Calculated properties

## tetragonal RuSi₂ (space group I4/mcm, tetragonal)
SevenNet-0 (machine-learned potential) results
softest optical mode frequency at q = 0 (negative if unstable): -99.67 1/cm

## Cs2CaCl2I2 (space group I4/mmm), +1.5% uniaxial strain along [100]
r2SCAN meta-GGA results
strain energy: 0.889 meV per atom
uniaxial stress (tension positive): 0.456 GPa

## orthorhombic TiGaSi (space group Cmcm, orthorhombic), at 12 GPa
DFT (PBEsol) results
volume per atom: 13.6 Å^3/atom

## Cu2SiO4 (space group I-42d)
DFT (PBEsol) results
remark: without LO-TO splitting
highest Γ-point phonon frequency: 846 1/cm

## tetragonal MgAg₂SiS₄ (space group P4̄2m, tetragonal)
DFT (PBEsol) results
remark: without LO-TO splitting
highest Γ-point phonon frequency: 487 1/cm

## L21 ZrRu₂Sn
DFT (PBEsol) results
DOS within ~0.2 eV of E_F: 0.111 states/eV per atom

## tetragonal Y₄Au₃Li (space group P4/mmm, tetragonal)
r2SCAN meta-GGA results
ΔH_f: -0.70 eV atom⁻¹

## η-Mn₃N₂, ε_biax = +1.5% in the (001) plane
HSE06 hybrid DFT results
calculated electronic band gap: 0.00 eV